Simulation summary

Task: estimate the DFT (PBEsol) result for HfSn3O8 (No. 71).
Answer: average distance d_avg from Hf to the 6 nearest atoms 2.072 Å

Q: What does DFT (PBEsol) give for Hf3SnO8 (No. 71)?
A: The average distance d_avg from Hf to the 6 nearest atoms is 2.076 Å.